[rMS-RPBEl] rhombohedral Lu6MoO12 in R-3 (remark: doubtful: it includes the strain energy of another functional's geometry): enthalpy of formation = -3.06 eV/atom
[DFT-r2SCAN] ZnPo in P6₃mc, hexagonal: enthalpy of formation = -0.31 eV/atom
[DFT-PBEsol] Zn₂MnPN₄ in Amm2, orthorhombic: net spin moment = 0.00 Bohr magnetons per atom
[HSE12s] WCo2Cu in I4/mmm: calculated E_gap = 0.00 eV